Calculated properties

ZrNi3Ga2(10-14) [P63/mmc, #194] / r²SCAN / electron work function 4.2 eV
ZrSi2(021) [Cmcm, #63] / r²SCAN / electron work function 4.8 eV; vs lab value: ZrSi2 (Cmcm): work function 4.1 eV
La3AsO(310) [Pm-3m, #221] / r2SCAN+rVV10 / electron work function 2.8 eV
Al6C3N2 [R-3m], (0001) surface / r²SCAN / electron work function 3.6 eV